crystal; space group; system; functional; remark; result
tin(IV) selenide (SnSe₂); -; two-dimensional crystal, +1.2% uniaxial strain in its plane, at right angles to a shortest lattice vector; HSE06@PBE; -; conduction band minimum below the vacuum level 5.16 eV
titanium(IV) sulfide (TiS₂); -; two-dimensional crystal; PET-MAD-S 1.6 (machine-learned potential); without LO-TO splitting; ω_max(Γ) 403 cm⁻¹
PtHgIn; P3m1; P3m1 order with 67% unlike pairs; DFT-PBEsol; -; ΔHf -0.23 eV per atom
L12 Pt3Ag; Pm-3m; +1% biaxial strain in the (110) plane; DFT-PBEsol; -; "ρ 18.63 g/cm3; avg. NN distance rNN 2.760 Å; d_min(Ag–first shell) 2.760 Å; d_max from Ag to its first coordination shell 2.814 Å; (110) out-of-plane strain -0.936 %"